Crystal; Space group; Case; Functional; Transition level above valence band (+1/0) [eV]; Transition level below conduction band (+1/0) [eV]; Transition level above valence band (0/-1) [eV]; Transition level below conduction band (0/-1) [eV]
Cu2CdGeSe2S2; Fmm2, orthorhombic; substitutional Sb on the Ge site; HSE06; 0.86; 0.36; 1.16; 0.06